Computed values

| compound | symmetry | case | functional | result |
|---|---|---|---|---|
| C14H18CuN4O14 | P-1 | - | r²SCAN+rVV10 | formation energy from the elements -0.48 eV atom⁻¹ |
| orthorhombic LiSr2InGe2 | Pnma | - | HSE06 | calculated VBM–CBM gap 0.07 eV |
| trigonal RbNaPoCl6 | P312 | - | r²SCAN shifted to the HSE06 gap with spin–orbit coupling | direct absorption onset at α = 1 μm⁻¹ 3.28 eV; calculated onset–gap separation (E_onset − E_gap) 0.01 eV; direct absorption onset at α = 10 μm⁻¹ 3.29 eV; coefficient of direct absorption for 589 nm light 0.00 per μm; ideal PCE at 0.5 μm absorber thickness (direct transitions only) 2.4 % |
| monoclinic SrMgBe2F8 | C2/m | - | r2SCAN | first-neighbor distance r(Be–F) 1.51 Å; first-neighbor distance r(Mg–F) 1.91 Å; first-neighbor distance r(Sr–F) 2.49 Å |
| tetragonal MgRu4Sn6 | I-42m | - | r2SCAN | magnesium electric field gradient (V_zz) 1.42 ×10²¹ V/m²; electric field gradient asymmetry η at the magnesium nucleus 0.00; Mg quadrupolar coupling constant C_Q (absolute value) 6.84 MHz; max. NQR freq. (Mg) 2.05 MHz; ruthenium electric field gradient (V_zz) 8.04 ×10²¹ V/m²; electric field gradient asymmetry η at the ruthenium nucleus 0.64 |
| rhombohedral Zr6IrIn | R-3 | 193Ir Mössbauer spectrum | r2SCAN | Ir Mössbauer shift δ (w.r.t. Ir metal) 1.85 mm/s |
| rhombohedral ZnInP | R-3m | - | r2SCAN | stiffness coefficient c11 97.6 GPa; stiffness coefficient c12 35.1 GPa; stiffness coefficient c13 18.2 GPa; stiffness coefficient c33 78.8 GPa; stiffness coefficient c44 22.3 GPa; stiffness coefficient c14 1.8 GPa |
| hexagonal CaNi4Cu | P-6m2 | - | r2SCAN | formation energy from the elements -0.09 eV atom⁻¹ |
| orthorhombic Cs3PtO2 | Pnnm | - | r²SCAN+rVV10 | formation energy from the elements -1.10 eV atom⁻¹ |
| tetragonal YAuZnGa2 | I-4m2 | - | r2SCAN | Ga–Ga nearest-neighbor distance 2.40 Å; first-neighbor distance r(Au–Ga) 2.56 Å; first-neighbor distance r(Zn–Ga) 2.56 Å; first-neighbor distance r(Y–Ga) 3.19 Å |
| tetragonal PrCoGe3 | I4mm | - | r2SCAN | lightness in the CIE L*a*b* color space 81; a* coordinate in CIELAB color space -1; colour coordinate b* 5; chroma (C*_ab) 5 |
| Ca3Cu9Al2 | Immm | - | r2SCAN | number of electrons in occupied 3d states per Cu atom 9.8; DOS-weighted average of E − E_F over occupied Cu 3d states -3.20 eV; number of electrons in occupied 3p states per Al atom 3.0; DOS-weighted average of E − E_F over occupied Al 3p states -3.01 eV |